First-principles data

| Compound | System | Functional | Remark | Core-level N 1s binding energy (from the vacuum level of the adsorbate-free surface, calibrated to one measured line) [eV] | Core-level N 1s binding-energy shift (relative to the substrate's own line) [eV] | Initial-state part of the N 1s shift (relative to the substrate's own line) [eV] | Final-state (screening) part of the N 1s shift (relative to the substrate's own line) [eV] |
|---|---|---|---|---|---|---|---|
| β-Si3N4(0001) surface with 6.0 NH2 and 6.0 NH groups per nm² | N atom (in Cl4H5HfN3Ta; bonded to 2 H and Hf; accepting an H bond from N) of the adsorbed product of the step Hf-N-H* + TaCl5 → Hf-N-TaCl4* + HCl (earlier: HfCl4 binds at N-H and loses Cl as HCl, then NH3 replaces the grafted group's Cl with NH2, releasing HCl (three times)), at a coverage of 0.67/nm² | r²SCAN ΔSCF on r²SCAN+rVV10 geometries | its lab check passed, but had no case like this; the product may have lower forms | 400.98 | 0.56 | -0.01 | 0.57 |